| Compound | Case | Theory | Remark | Result |
|---|---|---|---|---|
| methylated amorphous SiO2 (a model of SiOCH), with 2.8 Si-CH3 and 1.4 OH per nm², carrying the product of O-H* + Mo(cht)(CO)3 → O-Mo(CO)3(cht·H)* | H2 adsorbed, cell footprint 1.45 nm² | transition-state theory on HSE06-D3(BJ)//r2SCAN+rVV10 | not checked against measurements; one patch of a glass that a learned potential made; the precursor's own reaction is doubtful; the slab may have a lower form | decadic logarithm of the molecular desorption rate constant in s⁻¹ at 150 °C 12.8; decadic logarithm of the molecular desorption rate constant in s⁻¹ at 250 °C 12.9; decadic logarithm of the molecular desorption rate constant in s⁻¹ at 350 °C 12.9; decadic logarithm of the molecular desorption rate constant in s⁻¹ at 450 °C 12.8 |
| amorphous Ta2O5 with 4.7 OH per nm², carrying the product of O-H* + Mo(NMe2)4 → O-Mo(NMe2)3* + HNMe2 (with further changes of bonds) | reaction Mo(NMe2)2(NMe2·H)* + H2 → MoH(NMe2)(NMe2·H)* + HNMe2, 1.27 nm² cell, gas at 10 Pa | transition-state theory on r2SCAN+rVV10 | not checked against measurements; one patch of a glass that a learned potential made; the precursor's own reaction is doubtful; the slab has a lower form | log10[k_des(product) (s⁻¹)] at 250 °C 11.1; log10 of the reactive sticking coefficient at 250 °C -11.2 |
| amorphous TiO2 (4.1 OH per nm²) after chemisorption of molybdenocene dihydride (MoCp2H2) as O-MoH(C5H5)2* at O-H* sites with release of H2 | reaction MoH(C5H5)2* + H2 → MoH2(C5H5)* + CpH, 1.46 nm² slab cell, gas phase at 10 Pa | transition-state theory on rev-vdW-DF2//r2SCAN+rVV10 | not checked against measurements; a lower path may exist; one patch of a glass that a learned potential made; the adsorbed and transition states count from slightly different forms of the surface; the reference surface relaxed to a lower form; the surface rearranged as it relaxed; with estimated vibrations | log10(r_net / s⁻¹) per site at 150 °C, competing reactions neglected -16.2; log10(r_net / s⁻¹) per site at 250 °C, competing reactions neglected -12.6; log10(r_net / s⁻¹) per site at 350 °C, competing reactions neglected -10.2; log10(r_net / s⁻¹) per site at 450 °C, competing reactions neglected -8.5 |
| Si(100)-(2×1) surface with one NH2 and one H per dimer and all NH2 groups aligned on one side of the row | Mo(CO)6 adsorbed, 1.18 nm² slab cell, gas phase at 10 Pa | transition-state theory on rev-vdW-DF2//r2SCAN+rVV10 | not checked against measurements | log10(equilibrium coverage) of the molecularly adsorbed species at 250 °C, as a fraction of sites and with reactions neglected -10.0 |
| amorphous Si3N4 with 4.3×10¹⁴ cm⁻² NH2 and 4.3×10¹⁴ cm⁻² NH | reaction N-[C6H12BO2]* + Ru(EtCp)2 → N-Ru(EtCp)* + [C6H12BO2]EtCp (Ru(EtCp)2 = bis(ethylcyclopentadienyl)ruthenium) at a full inhibitor layer of pinacolborane (bound by HBpin + H* → BC6H12O2* + H2; 1.7 per nm²), cell footprint 1.16 nm² | r2SCAN+rVV10 | not checked against measurements; from a constrained structure, not a true saddle; its edge-sharing tetrahedra may be unusually reactive; one patch of a glass that a learned potential made; the slab has a lower form | transition-state energy relative to the separated reactants 5.50 eV; barrier height measured from the adsorbed state 6.24 eV |
| clean Ru(0001) | reaction Ru(tmm)(CO)3 → Ru(tmm)(CO)2* + CO* (Ru(tmm)(CO)3 = tricarbonyl(trimethylenemethane)ruthenium) at a full inhibitor layer of (tert-butyl)(dimethylamino)dimethylsilane (bound by SiMe2(tBu)(NMe2) → SiC8H20N* + ½ H2; 1.9 per nm²), 1.57 nm² slab cell, gas phase at 10 Pa | transition-state theory on r2SCAN+rVV10 | not checked against measurements; from a constrained structure, not a true saddle; the inhibitors move aside, over an unknown barrier; the rate leaves out the wait in a deeper state, so may be far too fast; the top may be a constrained point on the way into the layer; with estimated vibrations | log10(r_net / s⁻¹) per site at 150 °C, competing reactions neglected -12.6; log10(r_net / s⁻¹) per site at 250 °C, competing reactions neglected -10.5; log10(r_net / s⁻¹) per site at 350 °C, competing reactions neglected -9.1 |
| clean W(110) | inhibitor layer of (tert-butyl)(dimethylamino)dimethylsilane (bound by SiMe2(tBu)(NMe2) → SiC8H20N* + ½ H2), cell footprint 1.48 nm² | r2SCAN+rVV10 | this method missed its lab check on layers' densities and losses; its electronic state is in doubt | saturation coverage θ_sat (filled until no sites remain or further molecules gain over 0.9 eV less than the first) 2.0 molecules per nm² |
| native cobalt oxide, modelled as wurtzite CoO(0001) with 5.7 bridging OH/nm² | reaction O-[C6H11]* + MoCl5 → O-MoCl4* + [C6H11]Cl* at a full inhibitor layer of 3-hexyne (bound by hexyne + H* → C6H11*; 2.8 per nm²), less one molecule per cell,, 1.40 nm² slab cell, gas phase at 10 Pa | transition-state theory on r2SCAN+rVV10 | not checked against measurements; an unconfirmed saddle; its electronic state is in doubt; with estimated vibrations | log10(A / s⁻¹) for the reaction from the adsorbed state at 400 °C 13.2; log10 of the rate constant from the adsorbed state in s⁻¹ at 400 °C -7.3 |
| NiSi(010) (bare, space group Pnma, shortest axis b) | tetrakis(dimethylamido)hafnium adsorbed on a full inhibitor layer of aniline (bound by aniline → C6H6N* + H*; 2.7 per nm²), less one molecule per cell,, cell footprint 1.13 nm² | r2SCAN+rVV10 | not checked against measurements; the slab has a lower form | adsorption energy of the intact molecule, negative when bound -1.16 eV |
| amorphous HfO2 surface bearing 6.7 OH groups per nm² | reaction O-[C4H12NSi]* + MoCl5 → O-MoCl4* + [C4H12NSi]Cl at a full inhibitor layer of bis(dimethylamino)dimethylsilane (bound by SiMe2(NMe2)2 + H* → SiC4H12N* + C2H7N; 1.7 per nm²), less one molecule per cell,, cell footprint 1.19 nm² | rev-vdW-DF2//r2SCAN+rVV10 | not checked against measurements; its electronic state is in doubt; one patch of a glass that a learned potential made | barrier height measured from the adsorbed state 0.75 eV |
| bare Pt(111) | reaction [C2H3O2]* + Hf(NMe2)4 → NMe2* + [C2H3O2]Hf(NMe2)3* (Hf(NMe2)4 = tetrakis(dimethylamido)hafnium) at a full inhibitor layer of acetic acid (bound by AcOH → C2H3O2* + ½ H2; 7.2 per nm²), 1.67 nm² cell | optB88-vdW//r2SCAN+rVV10 | not checked against measurements; a structure isn't fully relaxed; from a constrained structure, not a true saddle | transition-state energy relative to the separated reactants 2.52 eV; barrier height measured from the adsorbed state 3.25 eV |
| clean c-TaN(100), distorted | reaction Hacac → acac* + H* (by O-H scission, with the H going to the surface's N; Hacac = acetylacetone (enol)), 1.54 nm² slab cell, gas phase at 10 Pa | transition-state theory on rev-vdW-DF2//r2SCAN+rVV10 | this method missed its lab check on sticking probabilities; a lower path may exist; a structure isn't fully relaxed; its electronic state is in doubt; the ideal slab's distortion is peculiar to this cell; the product can fall back, so it assumes a further step that takes 1 s | log10(r_net / s⁻¹) per site at 150 °C, competing reactions neglected -2.6; log10(r_net / s⁻¹) per site at 250 °C, competing reactions neglected -0.6; log10(r_net / s⁻¹) per site at 350 °C, competing reactions neglected -0.5; log10(r_net / s⁻¹) per site at 450 °C, competing reactions neglected -0.4 |